DFT results

- Ti2ScNaO6 (R3): HSE06 static dielectric constant ε0 30
- Sr2BeSi3 (P3m1): r²SCAN D_calc 3.33 g/cm³, decomposition energy ΔEd (compound minus competing phases) 79 meV atom⁻¹, cohesive energy 3.94 eV atom⁻¹, density of states at the Fermi level 0.25 per eV per atom
- Mg3In2N (R-3m): r²SCAN cell volume per atom 19 A^3/atom
- SiSe2 (I-42d): at 0 K, r²SCAN largest clamped electro-optic coefficient 3.85 pm/V, clamped (n³r)_max 53.4 pm/V, maximum clamped EO figure of merit n³r/εr (εr in the field direction) 6.86 pm/V
- LuB4 (P4/mbm): r²SCAN G-modulus 132.9 GPa, elastic modulus 322 GPa
- ZnMo2Ti4Ge (P4/mmm): r²SCAN formation energy -0.3 eV atom⁻¹
- LaB5O9 (P21/c): r²SCAN, of the electrons alone, at long wavelengths index of refraction (n) 1.730, double refraction 0.030
- SrMgIn3 (I-4m2): GGA-PBEsol temperature coefficient of the phonon-limited resistivity at 300 K 0.34 % per K
- RbCdAs3O6 (P3): r²SCAN D_calc 4.42 g/cm³, decomposition energy ΔEd (compound minus competing phases) 73 meV atom⁻¹, cohesive energy 3.86 eV atom⁻¹
- Rb2Cs (P6_3/mmc): r²SCAN cell volume per atom 104 A^3/atom
- Be2Br3F (P-31m): GGA-PBEsol cell volume per atom 24 A^3/atom
- NbLi3O4 (I-42m): r²SCAN+rVV10 formation energy -2.6 eV atom⁻¹
- FeLi4Sb2 (P4_122): r²SCAN formation energy -0.5 eV atom⁻¹
- Rb2KScB2O6 (P-3m1): HSE06 theoretical band gap 4.8 eV
- scheelite-type HfSiO4 (I4_1/a): r²SCAN, of the electrons alone, at long wavelengths index of refraction (n) 2.006, double refraction 0.013
- BiYTe4 (P4/nmm): r²SCAN+rVV10 solar absorptance of a flat surface 36 %, plasmonic quality factor −ε1/ε2 at 633 nm 0.32, reflectivity at 633 nm 58 %